Computed values

## PtPdY₂ in P2₁/m
r²SCAN results
mean atomic volume: 22.2 Å3/atom

## Hf₃Ca₂O₈ in C2/m
r²SCAN results
me* at 7° from c: 0.65 m_0
electron effective mass along b: 1.0 m_0
me* at 7° from the (100) plane normal: 2.4 m_0

## Zr4CoPt in P4/mcc
r²SCAN results
mean atomic volume: 19.3 Å3/atom

## C₁₄H₁₉NO₂ in P2₁
r2SCAN+rVV10 results
hole effective mass mh* at 3° to the [101̄] axis: 10 m_0
hole effective mass along b: 18 m_0
hole effective mass mh* at 14° to the [101] axis: 25 m_0

## Ga2Al in Cmmm
r²SCAN results
Ga 4s projected DOS at the Fermi level (states/eV per Ga atom): 0.12
Ga 4p projected DOS at the Fermi level (states/eV per Ga atom): 0.23
Al 3p projected DOS at the Fermi level (states/eV per Al atom): 0.21

## C₁₈H₁₀F₂N₂O in P1̄
r2SCAN+rVV10 results
avg. Bader charge (C): 0.23 e
avg. Bader charge (H): 0.08 e
avg. Bader charge (O): -1.14 e
avg. Bader charge (N): -1.26 e
avg. Bader charge (F): -0.69 e

## ZnNiY₄ in F4̄3m
r²SCAN results
L* (CIELAB colour): 80
CIELAB red-green coordinate a*: 0.00
colour coordinate b*: -2
CIELAB chroma C*: 2

## TaNb4Ir5 in P4/mmm
r²SCAN results
L* (CIELAB colour): 79
CIELAB red-green coordinate a*: -3
colour coordinate b*: -4
CIELAB chroma C*: 5

## NpTlH₂Br₈ in P1̄
r2SCAN+rVV10 results
CBM effective mass: 24.00 m_0

## Mg4CrRh5 in P4/mmm
r²SCAN results
elastic stiffness constant C11: 205 GPa
elastic stiffness constant C12: 109 GPa
elastic stiffness constant C13: 105 GPa
elastic stiffness constant C33: 199 GPa
elastic stiffness constant C44: 87.9 GPa
elastic stiffness constant C66: 88.9 GPa

## AlAg₂SbTe₄ in I4̄, 121Sb Mössbauer spectrum
r2SCAN+rVV10 results
Sb isomer shift relative to InSb: -7.27 mm/s
nuclear quadrupole coupling constant of antimony: 0.66 mm/s
antimony electric field gradient (Vzz): -1.51 ×10²¹ V/m²
EFG asymmetry parameter η at the Sb site: 0.00

## Hg2AuInS4 in I-42m
r2SCAN+rVV10 results
nearest-neighbour bond length d(In–S): 2.48 angstrom
nearest-neighbour bond length d(Au–S): 2.49 angstrom
nearest-neighbour bond length d(Hg–S): 2.56 angstrom

## half-Heusler SnAuHo
GW (G0W0@HSE06) results
remark: 4f levels left out
calculated min. direct gap: 1.42 eV
VBM quasiparticle weight Z: 0.79
Z(CBM): 0.79

## Nb₃ScBi₆O₁₈ in P1
r²SCAN results
elastic stiffness constant C44: 47.2 GPa
elastic stiffness constant C55: 59.5 GPa
elastic stiffness constant C66: 47.4 GPa
elastic stiffness constant C14: 0.3 GPa
elastic stiffness constant C15: -0.5 GPa
elastic stiffness constant C16: 3.9 GPa

## Cu₁₂Ge₃Si in P4/mmm
r²SCAN results
Cu 3d orbital occupancy per atom: 9.7
barycentre of the filled part of the Cu 3d band referenced to the Fermi energy: -3.50 eV
Ge 4s orbital occupancy per atom: 1.6
barycentre of the filled part of the Ge 4s band referenced to the Fermi energy: -9.11 eV
Ge 4p orbital occupancy per atom: 3.4
barycentre of the filled part of the Ge 4p band referenced to the Fermi energy: -4.30 eV

## Li3TlZn4F12 in Im-3
r2SCAN with spin–orbit coupling results
valence-band spin-splitting energy: 0.00 meV
spin-splitting coefficient αVB: 0.00 eV Å
conduction-band spin splitting: 0.00 meV
linear spin-splitting coefficient of the conduction band: 0.00 eV Å

## HfCoF₆ in C2/m
r2SCAN+U+rVV10 results
electron effective mass parallel to the layers: 16 m_0
electron DOS effective mass: 23 m_0
Nc at 300 K: 2.8e+21 cm⁻³
energy of the next same-spin conduction band above the lowest conduction band: 0.87 eV
hole eff. mass: 37 m_0
in-plane hole effective mass: 25 m_0

## CuRu₂Hf₃ in P4/mmm
r²SCAN results
Hf 5d orbital occupancy per atom: 3.0
barycentre of the filled part of the Hf 5d band referenced to the Fermi energy: -2.76 eV
Ru 4d orbital occupancy per atom: 7.4
barycentre of the filled part of the Ru 4d band referenced to the Fermi energy: -2.82 eV
Cu 3d orbital occupancy per atom: 9.6
barycentre of the filled part of the Cu 3d band referenced to the Fermi energy: -3.47 eV

## TiUBa₂S₆ in C2/m
r2SCAN+rVV10 results
Fermi-level DOS including spin-orbit effects: 0.40 per eV per atom

## VKSbI₆ in P312
r2SCAN+U+rVV10 results
iodine electric field gradient (Vzz): -31.8 ×10²¹ V/m²
EFG asymmetry parameter η at the I site: 0.98
abs(CQ) for I: 529 MHz
highest nuclear quadrupole resonance frequency of iodine: 140 MHz

## Sn₂ZnAuBa in I4̄m2, 119Sn Mössbauer spectrum
r²SCAN results
Sn isomer shift relative to CaSnO₃ or SnO₂: 1.97 mm/s
Sn quadrupole splitting: -0.65 mm/s
tin electric field gradient (Vzz): 7.73 ×10²¹ V/m²
EFG asymmetry parameter η at the Sn site: 0.32

## CaAu4InGa2 in R-3m
r²SCAN results
Ca 3d projected DOS at the Fermi level (states/eV per Ca atom): 0.32
Au 5d projected DOS at the Fermi level (states/eV per Au atom): 0.076
In 5s projected DOS at the Fermi level (states/eV per In atom): 0.11
In 5p projected DOS at the Fermi level (states/eV per In atom): 0.52
Ga 4s projected DOS at the Fermi level (states/eV per Ga atom): 0.087
Ga 4p projected DOS at the Fermi level (states/eV per Ga atom): 0.46

## PdLaSiN in P4/nmm
r²SCAN results
avg. Bader charge (La): 1.74 e
avg. Bader charge (Pd): -0.79 e
avg. Bader charge (Si): 1.13 e
avg. Bader charge (N): -2.08 e

## HfCoRhAl in F-43m
r²SCAN results
remark: metallic, and in good metals electrons carry most of the heat
bulk/shear modulus ratio: 2.03
longitudinal sound velocity: 5.39 km/s
sound velocity vT (shear mode): 2.94 km/s
average sound velocity: 3.28 km/s
Debye temp.: 399 K
κL,min: 1.0 W/mK